Simulation summary

In3GaTeSe3 in #156 | PET-OMat-S+D3(BJ) (machine-learned potential) | formation energy -0.44 eV per atom